Computed values

Task: estimate the r2SCAN result for a substitutional manganese impurity at the iron site (site 2 of 4) in CoFe7 (space group P-6m2) (14.3% Mn).
Answer: lattice constant a 2.437 angstrom, lattice parameter c 15.45 angstrom, average distance from the impurity site to the 12 nearest atoms 2.417 angstrom and per-atom volume change ΔV/V0 0.629 %

Q: What does HSE06 give for the (010) surface of Al2BiSbO8 (space group Cmmm) (9.8 Å film)?
A: The calculated Eg is 2.3 eV.